{"formula": "ordered Hf0.5Zr0.5O2", "sg": "Pc", "case": "Al dopant on a Hf site paired with a Sc dopant on a Hf site, polar orthorhombic phase, Hf and Zr in alternate (001) planes, charge -1, spin 1/2, about C1 symmetry, nucleus: Hf with 7 O at 2.05 to 2.25 Å, 3.65 Å from the atom with the most spin", "xc": "HSE06", "remark": "this charge is never the stable one", "atomic spin population (Voronoi partitioning) [electrons]": -0.001, "d-orbital spin population in the atom's PAW sphere [electrons]": -0.001}
{"formula": "reaction Si(OH)3-OSn(OH)3 + H3PO4 (aqueous Si–O cleavage, Sn silicate cluster model)", "case": "with 3 extra explicit water molecules and 1 M etchant, via an associative route", "xc": "LC-ωPBE-D3(BJ)/SMD//B3LYP-D4", "remark": "this method missed its lab check; includes the metal's uptake of water; the metal may hold too few waters; forms with a further bridge, which can be much lower, were left out", "ΔG(INT4) vs. separated reactants (adduct, 25 °C) [kJ/mol]": -0.5}
{"formula": "W substituting for Cu at the coincidence interface of Al-terminated θ-CuAl2(001) with N-terminated WC-type TaN(0001)", "case": "solute at an Cu site, 2.5 Å from the interface plane, 1.08 nm² of interface per solute atom, matching 3:15 surface unit cells, rotated 15°, TaN at 0.1% and -3.7% strain", "xc": "r²SCAN", "remark": "not checked against measurements; an idealized interface, with no sites tried inside the TaN", "E_seg relative to a substitutional site in bulk CuAl2 (negative if bound) [eV]": -0.66}
{"formula": "pristine tantalum (110) substrate", "case": "C atom (in C8H13Pt; bonded to H and 2 C, and to 3 Ta of the surface) of reacted Pt(MeCp)Me3 (split into C8H13Pt (on Ta) and CH3 (on Ta)), adsorbed at a surface density of 0.81 × 10¹⁴ per cm²", "xc": "PBEsol ΔSCF on r2SCAN+rVV10 geometries", "remark": "not checked against measurements; other products may be lower", "core-level C 1s binding-energy shift (relative to C bonded to H, 2 C and Pt in gaseous Pt(MeCp)Me3, a mean over 2 such atoms, after adding the adsorbate-free surface's work function) [eV]": -1.09}
{"formula": "the reaction Al(Me-amd)Cl* → Al(Me-amd)* + Cl* on Al/Cu-terminated η2-CuAl(001) (axes b < c < a)", "case": "Me-amd: N,N'-dimethylacetamidinate", "xc": "RPBE//rev-vdW-DF2", "activation energy from the adsorbed reactant [eV]": 1.05}
{"formula": "α-quartz SiO2(10-10) with 7.6 vicinal silanols per nm²", "case": "etch step (*O)2SiF2 + Cl2(g) → (*O)SiClF2 + *OCl (Cl2 breaking the Si-O back bond; once the site has reacted with 1 HF), 1.31 nm² cell", "xc": "r2SCAN+rVV10", "barrier ZPE correction (referenced to the adsorbed initial state) [eV]": -0.03, "ΔZPE (separated reactants → TS) [eV]": 0.00, "zero-point energy term in the adsorption energy of the pre-reaction complex [eV]": 0.02, "vibrational zero-point correction to the product energy with respect to the infinitely separated reactants [eV]": 0.01}
{"formula": "aluminum nitride", "case": "Zn dopant on an Al site paired with a missing N atom, spin magnetic moments of 0 and 1 μB in charge states +2 and +1, respectively", "xc": "HISS + one-dimensional multiphonon theory with HSE06 coupling", "remark": "such values missed their lab check badly, and real capture can be far faster", "direct MPE hole capture cross section at 300 K (initial charge +1) [cm²]": 2e-19}
{"formula": "niobium metal", "case": "He interstitial defect, lowest-energy state along the hop path", "xc": "PBEsol", "remark": "this method missed its lab check", "relaxation volume ΔV_rel [Å³]": 6.2}